DFT results

Crystal, Space group, Case, Theory, Remark, Result
Si-site-doped SiGe (F-43m) with 2.2×10²⁰ Bi atoms per cm³ (0.926% of that sublattice), -, "ordered alloy, periodic array of neutral dopants, at the undoped r2SCAN lattice, no spin-orbit coupling", LAK on r²SCAN geometries, the same calculation in HSE06 missed its lab check, theoretical change in E_g with doping (host-like valence edge to host-like conduction edge) -0.023 eV
bare (110) face of molybdenum, -, "bis(ethylbenzene)molybdenum adsorbed on a full inhibitor layer of butylphosphonic acid (bound by BuPO3H2 → PC4H10O3* + ½ H2; 5.9 per nm²), less one molecule per cell,, 1.54 nm² cell, gas at 10 Pa", transition-state theory on r²SCAN+rVV10, not checked against measurements; the reference layer relaxed to a lower form; with estimated vibrations, "log10 of the equilibrium site occupancy (fraction of sites) by the intact molecule at 250 °C, neglecting reactions -10.0"
the gas-phase reaction Si2H6 + HF → SiH3F + SiH4, -, -, ωB97M(2)//PBE0-D3(BJ), not checked against measurements, reaction enthalpy at 298 K -129.0 kJ mol⁻¹
"methyl-terminated amorphous SiO2 with residual OH (2.8 Si-CH3 and 1.4 OH per nm²), a model of SiOCH", -, "reaction O-[C3H9Si]* + Si2Cl6 → O-Si(SiCl3)Cl2* + [C3H9Si]Cl at a full inhibitor layer of (dimethylamino)trimethylsilane (bound by SiMe3(NMe2) + H* → SiC3H9* + C2H7N; 0.7 per nm²), 1.45 nm² cell, gas at 10 Pa", transition-state theory on optB88-vdW//r²SCAN+rVV10, not checked against measurements; an unconfirmed saddle; one patch of a glass that a learned potential made; the slab may have a lower form; with estimated vibrations, "common logarithm of the net per-site reaction rate in s⁻¹ at 250 °C, competition from other reactions ignored -18.3; common logarithm of the net per-site reaction rate in s⁻¹ at 400 °C, competition from other reactions ignored -14.6; common logarithm of the net per-site reaction rate in s⁻¹ at 550 °C, competition from other reactions ignored -12.2"
"adsorbed WF6 on the hydroxylated (-111) surface of monoclinic ZrO2, with 4.5 bridging OH groups per nm²", -, "coverage 0.75 per nm², intact", r²SCAN+rVV10, a bond of the surface opens, "closest bonding distance of adsorbate F to surface Zr 2.11 Å; closest bonding distance of adsorbate W to surface O 1.96 Å; closest H···F hydrogen-bonding contact, surface O-H as donor 1.82 Å; largest-magnitude change in W-F bond length on adsorption (signed) 0.292 Å"
CH3CH2O coadsorbed with EtCp on Ru(0001) (EtCp preadsorbed at 1.9 nm⁻²), -, 1.59 nm² cell, optB88-vdW//rev-vdW-DF2, the same calculation in rev-vdW-DF2 missed its lab check on clean surfaces; the clean surface's cell may differ in width, ΔΔE_ads vs. clean surface (positive = weaker binding) 0.09 eV
initially uncovered monoclinic-phase HfO2 (-111) facet following adsorption of 6.9 HBr per square nanometre, -, 1.31 nm² cell, rev-vdW-DF2//r²SCAN+rVV10, "a rebuilt layer, which a real surface needn't reach", "vacuum level shift relative to the unmodified surface, referenced to the electrostatic potential deep in the slab 1.06 eV"
amorphous In-Ga-Zn-O (In:Ga:Zn = 4:1:1), -, "O atom (bonded to 2 In, 1 Ga and 1 Zn at 1.89 to 2.28 Å), defect-free, quenched sample 4", r²SCAN with semicore states, such values missed their lab check; a learned potential made the glass, ¹⁷O quadrupole coupling constant (C_Q) 3.43 MHz
freestanding 6-cation-layer (-201) slab cleaved from bulk C2/m β-Ga2O3, -, "indexed on a 12.2 × 3.0 × 5.8 Å cell, 2×1 cell, with 2 × (O replaced by NH) on each face per 45 Å² cell", one-shot HSE06 on r²SCAN+rVV10 orbitals and geometries, this method missed its lab check; sensitive to the arrangement of H; the k-mesh can miss a band edge, ionization energy from the bulk VBM averaged over both surfaces 7.83 eV
bare (110) face of tungsten, -, "reaction HfCp(NMe2)3 → Hf(C5H5)(NMe2)2* + NMe2* (HfCp(NMe2)3 = (cyclopentadienyl)tris(dimethylamido)hafnium) at a full inhibitor layer of ethanethiol (bound by EtSH → C2H5S* + ½ H2; 6.1 per nm²), 1.48 nm² cell, gas at 10 Pa", transition-state theory on rev-vdW-DF2//r²SCAN+rVV10, "not checked against measurements; from a constrained structure, not a true saddle; with estimated vibrations", log10 of the rate constant from the adsorbed state in s⁻¹ at 250 °C -45.6
amorphous indium zinc oxide with an atomic In:Zn ratio of 1:5, -, "60 Zn atoms, defect-free, quenched sample 1", HSE06 on r²SCAN geometries, such values missed their lab check; a learned potential made the glass, average absolute nuclear quadrupole coupling constant C_Q of ⁶⁷Zn across all sites 20.8 MHz; site-averaged magnitude of the ⁶⁷Zn NMR quadrupolar coupling C_Q (53 sites with 4 O in the first coordination shell) 21.2 MHz; site-averaged magnitude of the ⁶⁷Zn NMR quadrupolar coupling C_Q (7 sites with 5 O in the first coordination shell) 17.8 MHz
OH⁻-induced splitting of the Si–N bond of the water-solvated silicon nitride cluster Si(NHSiH3)(NH2)2-NH2, -, "3 further explicit waters, etchant at 1 mol/L, associative path", r²SCAN-D4/SMD//B3LYP-D4, this method missed its lab check, "G_rel of the reactant complex (RC) at 25 °C, with the infinitely separated reactants set to zero 21.0 kJ mol⁻¹; G_rel of the 1st TS (forming Si–O bond, 25 °C, zero at separated reactants) 58.4 kJ mol⁻¹; Gibbs free energy of the first intermediate (adduct) relative to the separated reactants at 25 °C 30.6 kJ mol⁻¹; free energy of the hydrogen-transfer transition state TS2 with respect to the isolated reactants at 25 °C 27.3 kJ mol⁻¹; Gibbs free energy change from the separated reactants to the second intermediate, an adduct, at 25 °C 13.9 kJ mol⁻¹; relative free energy of the product complex (PC) at 25 °C, with the sum of the isolated reactants set to zero -41.9 kJ mol⁻¹"
"oxygen-deficient m-HfO2, S.G. P21/c, 1.56% of the oxygen sublattice vacant without charge compensation", -, "clamped to the polar phase's (001) plane at 0% biaxial strain, in its own lowest orientation, Hf32O63 cell", DFT (r2SCAN), not checked against measurements, "average clamped static dielectric constant 17.7; static relative permittivity perpendicular to the film plane, strain held fixed, long axis along the normal and twofold axis lying in the plane 14.8; ⟨ε_∞⟩ 4.72; smallest principal value of ε_r^S (static) 14.5; intermediate principal value of the clamped static dielectric tensor 19.0; greatest principal value of the static relative permittivity tensor at zero strain change 19.7"
"Sc-substituted rutile TiO2 (8-f.u. supercell, 2 Sc_Ti, 1 oxygen vacancy)", -, "lowest arrangement found, (001) film at -2% biaxial strain, space group Imm2, the ideal rutile cell's axes a ≤ b, single domain at 0 K and fixed strain", DFT (PBEsol), the same calculation in r2SCAN+rVV10 missed its lab check; undoped rutile TiO2 comes out much too soft, ΔD/(ε_0 ΔE) normal to the film between E = ±1 MV/cm 44.2; induced out-of-plane polarisation at a field of 1 MV/cm 3.83 μC cm⁻²; out-of-plane energy storage density at 1 MV/cm 1.91 J/cm³
CH adsorbed on the (100) face of CoSi terminated by both cobalt and silicon and already bearing 13.7 silicon adatoms per square nanometer, -, 1.17 nm² cell, rev-vdW-DF2, this method missed its lab check on clean surfaces, ΔE_form (ref. CH4(g) and H2(g)) 1.00 eV; ΔΔE_ads vs. clean surface (positive = weaker binding) -0.26 eV
reaction Co(CO)(NO)(N2)(g) + e⁻ → Co(CO)(N2)⁺(g) + NO⁻(g) + e⁻, -, -, r²SCAN-D4//ωB97X-D3(BJ), not checked against measurements, thermochemical threshold at 0 K 9.18 eV
the L12 Al3Sc(111) / 11.5 Cl atoms per nm² / L12 Al3Sc(111) junction, -, "listed from the bottom up, close-packed rows parallel, the two leads aligned", PBEsol + Landauer transport, the same calculation in r2SCAN missed its lab check on sharp joins of pure metals; an idealized interface; a lower structure may exist, "AR 66.7 fΩ m²; mean probability of electron backscattering at the interface 97.3 %; area-normalised Landauer conductance, G/A 0.01460 ×10¹⁵ S/m²"
tetragonal CaNi2P2, "I4/mmm, #139", -, r²SCAN + Boltzmann transport, this method missed its lab check, "ρ_a(295 K), phonon-limited 17.9 micro-ohm cm; phonon-limited electrical resistivity along c at 295 K 9.34 micro-ohm cm; direction-averaged phonon-limited resistivity at 295 K 13.7 micro-ohm cm"
reaction NiO(dmap)* → NiO* + dmap* on Ni(111), -, dmap: 1-dimethylamino-2-propoxide, rev-vdW-DF2, this method puts whole depositions too far uphill, reaction energy with each species adsorbed separately 0.64 eV
amorphous Al2O3 with 7.2 OH per nm², -, "reaction Ta(NMe2)5 → Ta(NMe2)4* + NMe2* (Ta(NMe2)5 = pentakis(dimethylamido)tantalum), 1.11 nm² cell", r²SCAN+rVV10, this method missed its lab check on barriers; a higher saddle may lie on the way; a lower path may exist; crowded by its periodic images; includes a rearrangement of the surface; one patch of a glass that a learned potential made; other bonds change too; the slab has a lower form, energy barrier with respect to the adsorbed state 2.92 eV
gaseous B(OEt)2, -, name: diethoxoboron, ωB97X-D3(BJ), -, B partial atomic charge (Hirshfeld) 0.15 e; Hirshfeld charge on each ethoxo ligand -0.07 e; spin population (Hirshfeld) of the boron atom 0.77; lowest Hirshfeld spin population on one ethoxo ligand 0.10; highest Hirshfeld spin population on one ethoxo ligand 0.14
β-Si3N4(0001) with surface group densities of 6.0 nm⁻² for NH2 and 6.0 nm⁻² for NH, -, "etch step (*N)2SiF2 + COF2(g) → (*N)SiF3 + *N(COF) (COF2 breaking the Si-N back bond; once the site has reacted with 1 HF; the site also has a dative bond to *NH2), 1.50 nm² cell", r²SCAN+rVV10, not checked against measurements; other bonds change too, reaction energy from separated reactants to product at the most favorable site found -0.95 eV
tetragonal Al3V, "I4/mmm, #139", "0.2 at.% excess Al, D022 structure", PBEsol + dilute-defect thermodynamics, the same calculation in r2SCAN missed its lab check on diffusion in compounds; a lower path may exist; uses lower magnetic states in which it wasn't relaxed, "Q_eff for basal-plane diffusion via divacancies at 300 °C, E_f + E_m 4.12 eV"
amorphous InGaZnO4 quenched at 3 K/ps, -, "O atom (bonded to 2 In and 1 Zn at 1.89 to 2.06 Å) (the higher in coupling of 2 such), defect-free, quenched sample 3", HSE06 on r²SCAN geometries, such values missed their lab check; a learned potential made the glass, ¹⁷O quadrupole coupling constant (C_Q) 5.84 MHz
"the aqueous conversion of [Co(C3H4N2)(OH)(H2O)4]⁺ (octahedral, quartet, ligand bound by 1 ring N, protonated at ring N) to [Co(C3H4N2)(OH)(H2O)2]⁺ (tetrahedral, quartet, ligand bound by 1 ring N, protonated at ring N)", -, "balanced by liquid water; ligand, in any protonation state: imidazole", PBE0-D3(BJ)/SMD//B3LYP-D4 with no outer waters, not checked against measurements, "standard Gibbs energy change (ΔG°, 25 °C) -10.3 kJ mol⁻¹"
diamond cubic Si, Fd-3m, "Pt on Si's site, in its lowest form at each charge", DD-r²SCAN, the spin is unsure, "lowest principal value of the elastic dipole tensor for q = -1, E_F = E_VBM (positive = expansive) -8.1 eV; median eigenvalue of P_ij for q = -1 and E_F = E_v (positive = lattice expansion) -2.0 eV; largest principal value of the elastic dipole tensor in charge state -1 with the Fermi level at the VBM (positive for lattice expansion) 6.8 eV"
GaN (P63mc) with Ge on 2.78% of the Ga sites (1.2×10²¹ cm⁻³), -, "periodic array of neutral dopants, at the undoped r2SCAN lattice, no spin-orbit coupling", LAK on r²SCAN geometries, not checked against measurements, cell volume times rms matrix element of the dopant potential between conduction states separated by 0.61 Å⁻¹ and lying 1.21 eV from the band edge 73 eV Å³
Gd-substituted polar orthorhombic ZrO2 with Gd on 12.5% of cation sites and 3.12% of the O sites vacant to compensate it, -, "(111) film at +2% biaxial strain, one quasi-random Zr28Gd4O62 cell, single domain, axis 1 the long one and 3 along the polarization as counted from fluorite", r²SCAN+rVV10, not checked against measurements; the polar phase is strongly distorted; a more distorted form of the stress-free polar phase is lower, elastic stiffness C44 52 GPa; elastic stiffness C55 37 GPa; elastic stiffness C66 71 GPa
gas-phase ion-pair formation e⁻ + 2-C4F6 → CF3CCCF2⁺ + F⁻ + e⁻, -, parent molecule: hexafluoro-2-butyne, ωB97M-V//ωB97X-D3(BJ), not checked against measurements, thermochemical threshold at 0 K 10.14 eV
tetragonal GeO2, "P42/mnm, #136", "slip along [110] on the (001) plane, between atomic planes 1.44 Å apart", PBEsol on r²SCAN geometries, "not checked against measurements; a relaxation didn't converge; the crystal came apart on this path, so it's no barrier to slip", "unstable stacking-fault energy, relaxed only along the normal 5116 mJ/m²"
Cl on S's site near the interface of amorphous HfO2 on monolayer MoS2, -, 1.3 Å into the monolayer MoS2 from interface 1, TASK, one site in one model; a metastable level in HSE06; includes a wider rearrangement of the stack; a broken-symmetry spin state; its depth differs with its charge; the same calculation in HSE06 missed its lab check, "E(-1/-2) − E_v, 1L-MoS2 1.43 eV"
transition structure for the gas-phase insertion reaction between RhCl(CO)2 and SiF2 to give Rh(SiClF2)(CO)2, -, "singlet path, step 2 of 2", ωB97X-D3(BJ), -, imaginary frequency magnitude 109 cm^-1; C–Si bond length (additional bond between the reactants) 2.71 Å; MBO of the extra C–Si bond between the two reactants 0.17; Hirshfeld group charge Q of the atoms originating from the first reactant 0.01 e